Calculated properties

α-cristobalite SiO2(101) with 4.9 single silanols per nm², reaction O-Ru(C5H5)(CO)2* + H2O → O-Ru(OH)(CO)2* + CpH (co-reactant's ligand exchange; following O-H* + RuCpEt(CO)2 → O-Ru(C5H5)(CO)2* + C2H6; the grafted Ru is bonded to one O of the surface), 1.63 nm² cell
functional: RPBE//r²SCAN+rVV10
remark: r2SCAN+rVV10 missed its lab check on barriers
activation barrier (from the adsorbed state): 1.44 eV
transition-state energy (relative to the separated reactants): 1.29 eV
reverse barrier (from the adsorbed products): 0.36 eV
overall barrier (largest rise from any state to a later one, desorption included): 1.81 eV

hydrogen-passivated Si(100)-2×1 surface with one H bonded to each dimer Si atom, reaction Si-H* + SiH3(NSi2H6) → Si-NSi2H6* + SiH4 (ligand's swap with surface hydrogen), cell area 1.18 nm²
functional: HSE06-D3(BJ)//r²SCAN+rVV10
remark: not checked against measurements; the saddle covers only part of the step
activation barrier (from the adsorbed state): 1.54 eV
transition-state energy (relative to the separated reactants): 0.90 eV
reverse barrier (from the adsorbed products): 1.48 eV
overall barrier (largest rise from any state to a later one, desorption included): 1.54 eV